{"compound": "Al5Ba5P", "space_group": "P-6m2", "method": "r2SCAN meta-GGA", "volume-normalized absorption cross section of a small nanosphere in water (400–700 nm) [μm²/μm³]": 16, "volume-normalized absorption cross section of a small nanosphere in water (700–1350 nm) [μm²/μm³]": 4.1}
{"compound": "CrMgCs2S4", "space_group": "Fddd", "method": "r²SCAN+rVV10", "cesium 5p occupation number per atom": 6.0, "band center ε_5p − E_VBM of occupied Cs states [eV]": -8.25, "chromium 3d occupation number per atom": 4.8, "band center ε_3d − E_VBM of occupied Cr states [eV]": -2.56, "sulfur 3p occupation number per atom": 5.0, "band center ε_3p − E_VBM of occupied S states [eV]": -2.28}
{"compound": "Ti4GeN3", "space_group": "P6_3/mmc", "method": "r2SCAN meta-GGA", "mean Bader effective charge QB of Ti [e]": 1.66, "mean Bader effective charge QB of Ge [e]": -1.07, "mean Bader effective charge QB of N [e]": -1.85}
{"compound": "NbSc12C7", "space_group": "R-3", "method": "r2SCAN meta-GGA", "reflectance at 450 nm [%]": 33, "reflectance at 550 nm [%]": 42, "reflectance at 633 nm [%]": 42, "reflectance at 650 nm [%]": 43}
{"compound": "KSnPS4", "space_group": "P21/c", "method": "r²SCAN shifted to the HSE06 gap", "long-wavelength refractive index": 2.32, "clamped-ion dielectric permittivity ε(∞)": 5.40, "real refractive index (589 nm)": 2.50, "long-wavelength Δn": 0.176, "optical birefringence at 589 nm": 0.252, "direct absorption edge (α = 1 μm⁻¹) [eV]": 2.69}
{"compound": "ScCaSb", "space_group": "I4/mmm", "method": "r²SCAN+rVV10", "formation enthalpy [eV atom⁻¹]": -1.01}
{"compound": "K3Ti(O2)2F3", "space_group": "Cmcm", "method": "r2SCAN meta-GGA", "bandgap pressure coefficient αP [meV/GPa]": 26.5, "calculated hydrostatic deformation potential of the gap (dE_g/dlnV) [eV]": -1.04, "calculated dE_g^dir/d ln V [eV]": -1.04, "bulk modulus [GPa]": 39.3}
{"compound": "Ga6Rh", "space_group": "C2/c", "method": "r2SCAN meta-GGA", "lightness in the CIE L*a*b* color space": 86, "a* (CIELAB colour)": 0.00, "CIE 1976 b* coordinate": 1, "CIELAB chroma C*": 1}
{"compound": "Pd2SrSbAs", "space_group": "I4/mmm", "method": "r2SCAN meta-GGA", "shear modulus of elasticity [GPa]": 31.0, "Young's modulus [GPa]": 83.2, "ν": 0.34, "ρ [g/cm³]": 7.54, "bulk modulus [GPa]": 86.5, "universal elastic anisotropy index": 0.14}
{"compound": "InSe2", "space_group": "Cmcm", "method": "r2SCAN meta-GGA", "In-5s N(EF) per eV per In atom": 0.002, "In-5p N(EF) per eV per In atom": 0.008, "Se-4p N(EF) per eV per Se atom": 0.23}
{"compound": "AuTiSi", "space_group": "Pnma", "method": "r2SCAN meta-GGA", "unscreened free-electron (Drude) plasma energy [eV]": 2.45, "minimum unscreened plasma energy over polarizations [eV]": 2.16, "energy of the lowest plasmon mode [eV]": 18.21, "solar-weighted absorptance of an optically thick sample [%]": 48, "luminous transmittance of a 10 nm thick film [%]": 24, "width of the hyperbolic frequency range [eV]": 0.00}
{"compound": "HfMnSrN3", "space_group": "P2_1/m", "method": "r²SCAN with spin–orbit coupling", "magneto-crystalline anisotropy energy density K_MCA [MJ/m³]": 0.40, "magnetic anisotropy energy (MAE) [meV per magnetic atom]": 0.23}